DFT results

Crystal & Symmetry & Method & Density of states within about 0.4 eV of the Fermi energy [states/eV per atom] \\
\hline
La2Cu2O5 & Pbam & vdW-DF3-opt1 & 0.248 \\
Au$_{6}$Ag & P4/mmm, no. 123 & r²SCAN+SOC & 0.243 \\